Computed values

With optB88-vdW, we obtain for InGa2P3 in P3m1 (-2.25% biaxial strain parallel to (0001), zero out-of-plane strain) a theoretical minimum direct band gap of 1.042 eV. With PBE, we obtain for ZrSi2N4 in Cc a mass per unit volume of 4.393 g/cm^3, an average nearest-neighbor distance of 1.772 angstrom, a unit-cell parameter a of 6.266 angstrom, a b lattice parameter of 9.735 angstrom, a c-axis length of 5.745 angstrom and a conventional unit cell angle β of 118.6 degrees. Calculations on CuRh4Ta2Ti3 in P4mm with MACE-MPA-0 (machine-learned potential) yield a compression modulus of 193 GPa. With TPSS, we obtain for HfBi2PbO6 in Pmm2 an effective mass of electrons of 0.56 m₀.